BaCrO₄ in I4₁/a / r²SCAN / E(VB) − E(VB−1) 0.02 eV
CrMnVW in F4̄3m / r²SCAN / ħω_p (intraband, unscreened) 4.87 eV / lowest plasmon energy ħω_pl 11.23 eV / solar absorptance α_s (opaque) 41 % / luminous transmittance of a 10 nm thick film 11 % / average imaginary part of the interband relative permittivity (800–2500 nm) 29
Cs(C₂HO₄)(C₂H₂O₄)·2H₂O in P1̄ / r2SCAN+rVV10 / shear modulus μ 9.7 GPa / Young's modulus E 25.4 GPa / Poisson's ratio ν 0.31 / theoretical density 2.52 g/cm^3 / incompressibility K 19.3 GPa / Ranganathan–Ostoja-Starzewski anisotropy index 2.3
YPt4B in P6/mmm / r²SCAN / elastic stiffness constant C11 314 GPa / elastic stiffness constant C12 144 GPa / elastic stiffness constant C13 140 GPa / elastic stiffness constant C33 351 GPa / elastic stiffness constant C44 48.4 GPa
Rb2ZrH6 in Ama2 / r²SCAN / size of the Zr NMR quadrupolar coupling C_Q 23.1 MHz / highest ν_NQR(Zr) 6.15 MHz
In₂IrPd₃Y₂ in P3m1 / r²SCAN / bulk modulus B_0 116 GPa
LiTlHgTe2 in C2/m / r2SCAN+rVV10 / electron DOS effective mass 0.55 m_e / effective conduction band density of states (300 K) 1e+19 per cm³ / energy difference between the first and second conduction bands 0.24 eV / effective mass of holes 0.53 m_e / m_h* (DOS) 1.8 m_e / N_v at 300 K 6.1e+19 per cm³
Fe₂NbSe₃ in P2₁/m / r2SCAN+rVV10 / magnetization M 0.81 Bohr magnetons per atom